Calculated properties

rock-salt GaN co-doped with 8.33 at.% Be and 8.33 at.% Hf (cation basis), cell and ions relaxed to zero stress, single Ga₄₀Be₄Hf₄N₄₈ SQS cell by r²SCAN+rVV10 => effective coordination number of N 5.2, mean bond length of N 2.066 Å